First-principles data

Formula & Space group & System & Method & Remark & Result \\
\hline
ordered Si$_{0.5}$Sn$_{0.5}$ & No. 8 & 3 GPa & PBEsol & without LO-TO splitting & highest Γ-point phonon frequency 476 cm⁻¹ \\
hydrogen (H) & No. 194 & 1 GPa & LDA & - & lowest zone-centre optic mode frequency (negative when imaginary) -212.0 cm⁻¹ \\
Cd3Zn2Se4Te & Cm & - & PBEsol & without LO-TO splitting & highest Γ-point phonon frequency 214 cm⁻¹ \\
AlGeO$_{3}$ & No. 162 & 5 GPa & BLYP & - & calculated band gap 3.74 eV \\
Cu-Pd-Ni compound CuPd$_{3}$Ni$_{4}$ & No. 166 & - & r2SCAN & - & V/N 12.6 Å³ per atom \\
CdNb2O6 & C2/m & - & PBEsol & without LO-TO splitting & highest Γ-point phonon frequency 831 cm⁻¹ \\
SnGeS4 & P-42c & on the lattice of SnGeSe4 & HSE06 & - & calculated smallest direct gap 2.270 eV \\
CsYSTe & No. 160 & - & PBEsol & - & Debye temperature from elastic constants 219.9 K \\
InAl$_{2}$N$_{3}$ (indium aluminum nitride) & No. 119 & uniaxial [110] strain of -1.5% & DD-r2SCANH & - & calculated band gap 3.42 eV \\
MgPb$_{4}$S$_{5}$ (magnesium lead sulfide) & No. 160 & - & HSE06 & - & V/N 32.1 Å³ per atom \\
Mg-Pd-Cu compound MgPd$_{3}$Cu$_{2}$ & No. 164 & - & r2SCAN+rVV10 & - & DOS near E$_{F}$ (about ±0.2 eV) 0.208 states/eV per atom \\
Mg4CdO5 & I4/m & - & r2SCAN & - & V/N 10.2 Å³ per atom \\